{"formula": "gas-phase dissociative ionization e⁻ + InCl3(NMe3) → InCl3⁺ + NMe3 + 2 e⁻", "xc": "PBE0-D3(BJ)//ωB97X-D3(BJ)", "remark": "not checked against measurements", "thermodynamic threshold (T = 0 K) [eV]": 12.35}